Computed values

HSE06 run on HfNb2IrO8 (0 1 0) surface [#65], d_slab = 10.2 Å (remark: doubtful: the run may have ended in a false, metastable or unconverged electronic or spin state) finished: near-Fermi-level density of states (DOS, window half-width ≈ 0.2 eV) = 0.156 states/eV per atom
HSE06 run on VMoSi [P-62m], (10-10) surface, 5.7 Å film finished: near-Fermi-level density of states (DOS, window half-width ≈ 0.2 eV) = 0.616 states/eV per atom
PBEsol run on Rh2CuAl8 [C2/m], (010) surface, 6.8 Å film finished: near-Fermi-level density of states (DOS, window half-width ≈ 0.2 eV) = 0.508 states/eV per atom
HSE06 run on Y3NiAl3Ge2 (10-10) surface [#189], d_slab = 11.9 Å finished: near-Fermi-level density of states (DOS, window half-width ≈ 0.2 eV) = 0.203 states/eV per atom
r2SCAN run on MoIr2 (0 0 1) surface [#141], d_slab = 5.8 Å finished: near-Fermi-level density of states (DOS, window half-width ≈ 0.2 eV) = 1.257 states/eV per atom
LDA run on SrMg2Pt [#160] finished: near-Fermi-level density of states (DOS, window half-width ≈ 0.2 eV) = 0.537 states/eV per atom, avg. Fermi velocity vF = 5.982 10⁵ m/s
HSE06 run on Ti3Zn2O (0 0 1) surface [#213], d_slab = 10.1 Å finished: near-Fermi-level density of states (DOS, window half-width ≈ 0.2 eV) = 0.466 states/eV per atom
r2SCAN run on ScTiNi [Pnma], (001) surface, 3.7 Å film finished: near-Fermi-level density of states (DOS, window half-width ≈ 0.2 eV) = 1.417 states/eV per atom
r2SCAN run on WNi2, (110) film, approximately 11 Å thick, {111} in cubic notation finished: near-Fermi-level density of states (DOS, window half-width ≈ 0.2 eV) = 0.680 states/eV per atom
OFR2 run on CoSe2 (cobalt diselenide) [#12] finished: near-Fermi-level density of states (DOS, window half-width ≈ 0.2 eV) = 0.336 states/eV per atom
WC run on MnAl4 [#87] finished: near-Fermi-level density of states (DOS, window half-width ≈ 0.2 eV) = 0.487 states/eV per atom, spin polarisation in the vicinity of the Fermi level = -25.61 %, maximum site-projected spin moment = 1.483 μB
r2SCAN run on Ba8Mg [#139] finished: near-Fermi-level density of states (DOS, window half-width ≈ 0.2 eV) = 1.205 states/eV per atom
r2SCAN run on Zr2PdH2, (100) film, about 8 Å thick, with Br for the outermost H finished: near-Fermi-level density of states (DOS, window half-width ≈ 0.2 eV) = 0.666 states/eV per atom
HSE06 run on Nb2Cu (1 0 0) surface [#140], d_slab = 12.5 Å finished: near-Fermi-level density of states (DOS, window half-width ≈ 0.2 eV) = 0.744 states/eV per atom
r2SCAN run on CoCu4, (0001) film, about 10 Å thick ({111} on the underlying cubic axes) finished: near-Fermi-level density of states (DOS, window half-width ≈ 0.2 eV) = 0.397 states/eV per atom, spin polarisation in the vicinity of the Fermi level = -24.23 %, maximum site-projected spin moment = 1.906 μB
LDA run on 1T-TiSSe [#156] (remark: doubtful: the k-mesh, or the interpolation on it, may be too coarse) finished: near-Fermi-level density of states (DOS, window half-width ≈ 0.2 eV) = 0.266 states/eV per atom
rev-vdW-DF2 run on WIrO4 [Cmmm] finished: near-Fermi-level density of states (DOS, window half-width ≈ 0.2 eV) = 0.275 states/eV per atom
rev-vdW-DF2 run on Mg4PdAu2, (0001) film, slab thickness of about 15 Å, indexed in the ordered cell, Mg atoms nearest the surface replaced with Ag finished: near-Fermi-level density of states (DOS, window half-width ≈ 0.2 eV) = 0.362 states/eV per atom
HSE06 run on FeCo2 [#12] finished: near-Fermi-level density of states (DOS, window half-width ≈ 0.2 eV) = 0.325 states/eV per atom, spin polarisation in the vicinity of the Fermi level = -28.98 %, maximum site-projected spin moment = 3.140 μB
r2SCAN run on Zr4Zn3Al (1 1 0) surface [#123], d_slab = 6.5 Å finished: near-Fermi-level density of states (DOS, window half-width ≈ 0.2 eV) = 1.062 states/eV per atom
SG4 run on Rb2NiBr4Cl2 [#139] finished: near-Fermi-level density of states (DOS, window half-width ≈ 0.2 eV) = 0.177 states/eV per atom
HSE06 run on MnFe5Ni4 (1 1 0) surface [#99], d_slab = 6.9 Å (remark: doubtful: the run may have ended in a false, metastable or unconverged electronic or spin state) finished: near-Fermi-level density of states (DOS, window half-width ≈ 0.2 eV) = 0.302 states/eV per atom, spin polarisation in the vicinity of the Fermi level = -40.28 %
HSE06 run on CaCuSn [P4/nmm], (100) surface, 6.7 Å film (remark: doubtful) finished: near-Fermi-level density of states (DOS, window half-width ≈ 0.2 eV) = 0.491 states/eV per atom
PBEsol run on FeCoPt (11-20) surface [#187], d_slab = 8.2 Å finished: near-Fermi-level density of states (DOS, window half-width ≈ 0.2 eV) = 0.779 states/eV per atom, spin polarisation in the vicinity of the Fermi level = -58.10 %, maximum site-projected spin moment = 2.915 μB